DFT results

Sc- and Mo-codoped o-HfO2 (Pca2₁), Sc at 12.5% and Mo at 6.25% of the cation sublattice, σ = 0, Hf26Sc4Mo2O64 SQS (one configuration), monodomain, direction 1 = longest axis, direction 3 = +P defined from the fluorite structure by r²SCAN+rVV10 (remark: not checked against measurements) => e33 piezoelectric coefficient -1.62 C m⁻², e31 piezoelectric coefficient -2.26 C m⁻², e32 piezoelectric coefficient -1.72 C m⁻², e15 piezoelectric coefficient -0.41 C m⁻², e24 piezoelectric coefficient 0.61 C m⁻²
polar orthorhombic (Pca21) Hf0.75Zr0.25O2 with Ca on 6.25% of the cation sites and compensating vacancies on 3.12% of the O sites, stress-free, one quasi-random Hf23Zr7Ca2O62 cell, single domain, axis 1 the long one and 3 along the polarization as counted from fluorite by GGA-PBEsol (remark: not checked against measurements) => e33 piezoelectric coefficient -1.12 C m⁻², e31 piezoelectric coefficient -1.00 C m⁻², e32 piezoelectric coefficient -1.40 C m⁻², e15 piezoelectric coefficient -0.16 C m⁻², e24 piezoelectric coefficient 0.60 C m⁻²
wurtzite GaN with Be on 4.17% of the cation sites and Zr on 4.17% of the cation sites, stress-free, one quasi-random Ga44Be2Zr2N48 cell, single domain by LDA (remark: not checked against measurements) => e33 piezoelectric coefficient 0.90 C m⁻², e31 piezoelectric coefficient -0.46 C m⁻², e15 piezoelectric coefficient -0.31 C m⁻², e31,f -0.71 C m⁻²
cation-substituted wurtzite AlN with 25 Mg and 25 Hf atoms per 100 cation sites and the dopants filling neighboring c-plane layers one at a time, monodomain state, Al24Mg12Hf12N48 cell at its equilibrium lattice parameters by LDA (remark: not checked against measurements) => e33 piezoelectric coefficient 1.62 C m⁻², e31 piezoelectric coefficient -0.52 C m⁻², e15 piezoelectric coefficient -0.43 C m⁻², e31,f -1.39 C m⁻²
polar Pca2₁ phase of HfO2 with 6.25 cat.% Lu and compensating vacancies on 1.56% of O sites, single-domain (001) epitaxial film at -2% in-plane biaxial strain, single Hf30Lu2O63 SQS, 1 ∥ long axis, 3 ∥ polarization defined relative to the fluorite phase by r²SCAN+rVV10 (remark: not checked against measurements) => e33 piezoelectric coefficient -0.76 C m⁻², e31 piezoelectric coefficient -0.68 C m⁻², e32 piezoelectric coefficient -1.40 C m⁻², e15 piezoelectric coefficient 0.01 C m⁻², e24 piezoelectric coefficient 0.75 C m⁻²
polar orthorhombic (Pca21) HfO2 with Ca on 3.12% of the cation sites, compensating vacancies on 1.56% of the O sites and uncompensated vacancies on 3.12% of the O sites, stress-free, one quasi-random Hf31CaO61 cell, single domain, axis 1 the long one and 3 along the polarization as counted from fluorite by GGA-PBEsol (remark: not checked against measurements) => e33 piezoelectric coefficient -1.43 C m⁻², e31 piezoelectric coefficient -1.23 C m⁻², e32 piezoelectric coefficient -1.30 C m⁻², e15 piezoelectric coefficient -0.18 C m⁻², e24 piezoelectric coefficient 0.60 C m⁻²
polar orthorhombic (Pca21) HfO2 with Y on 6.25% of the cation sites and H on 3.12% of the anion sites, σ = 0, Hf30Y2O62H2 SQS (one configuration), monodomain, direction 1 = longest axis, direction 3 = +P defined from the fluorite structure by HSE (remark: not checked against measurements) => e33 piezoelectric coefficient -1.21 C m⁻², e31 piezoelectric coefficient -1.69 C m⁻², e32 piezoelectric coefficient -1.35 C m⁻², e15 piezoelectric coefficient -0.27 C m⁻², e24 piezoelectric coefficient 0.49 C m⁻²
wurtzite ZnO co-doped with Na (8.33% of cation sites) and Sc (8.33% of cation sites), zero external stress, random alloy modelled by one Zn40Na4Sc4O48 SQS, no domain walls by r²SCAN (remark: not checked against measurements) => e33 piezoelectric coefficient 1.39 C m⁻², e31 piezoelectric coefficient -0.59 C m⁻², e15 piezoelectric coefficient -0.43 C m⁻², e31,f -1.45 C m⁻²
polar orthorhombic (Pca21) HfO2 with La on 6.25% of the cation sites and H on 3.12% of the anion sites, σ = 0, Hf30La2O62H2 SQS (one configuration), monodomain, direction 1 = longest axis, direction 3 = +P defined from the fluorite structure by LDA (remark: not checked against measurements) => e33 piezoelectric coefficient -1.52 C m⁻², e31 piezoelectric coefficient -1.30 C m⁻², e32 piezoelectric coefficient -1.34 C m⁻², e15 piezoelectric coefficient -0.17 C m⁻², e24 piezoelectric coefficient 0.62 C m⁻²
Hf0.5Zr0.5O2 in the polar orthorhombic Pca2_1 structure with Gd replacing 12.5% and Si replacing 6.25% of the cations, charge-balanced by vacancies on 3.12% of the O sites, σ = 0, Hf13Zr13Gd4Si2O62 SQS (one configuration), monodomain, direction 1 = longest axis, direction 3 = +P defined from the fluorite structure by LDA (remark: not checked against measurements; a more distorted form of the stress-free polar phase is lower) => e33 piezoelectric coefficient -1.00 C m⁻², e31 piezoelectric coefficient 0.40 C m⁻², e32 piezoelectric coefficient -0.76 C m⁻², e15 piezoelectric coefficient 0.11 C m⁻², e24 piezoelectric coefficient 0.82 C m⁻²
w-ZnO with Na at 8.33% of the metal sites and charge-balancing vacancies at 4.17% of the O sites, zero external stress, random alloy modelled by one Zn44Na4O46 SQS, no domain walls by r²SCAN+rVV10 (remark: not checked against measurements) => e33 piezoelectric coefficient 1.21 C m⁻², e31 piezoelectric coefficient -0.57 C m⁻², e15 piezoelectric coefficient -0.48 C m⁻², e31,f -1.20 C m⁻²
Zn0.67Mg0.33O (wurtzite), Ga content 4.17% of cation sites, compensating cation vacancies 2.08% of cation sites, zero external stress, random alloy modelled by one Zn29Mg16Ga2O48 SQS, no domain walls by HSE (remark: not checked against measurements) => e33 piezoelectric coefficient 1.35 C m⁻², e31 piezoelectric coefficient -0.59 C m⁻², e15 piezoelectric coefficient -0.41 C m⁻², e31,f -1.28 C m⁻²